When In diffusion along the Σ9 (221)[1-10] symmetric tilt grain boundary in fcc Cu is calculated with PBEsol (remark: the same calculation in r2SCAN missed its lab check), the energy of In in the substitutional position above its ground-state configuration there is 0.12 eV, the energy of the In_Cu–V_Cu pair relative to the most stable In state there is 0.00 eV and the energy difference between the In interstitial or interstitialcy and the most stable state of In there is 0.96 eV.